Simulation summary

Sc2TiO (P63/mmc), +2% biaxial strain in the (0001) plane by SevenNet-l3i5 (machine-learned potential) → volume per atom 16.4 Å³ per atom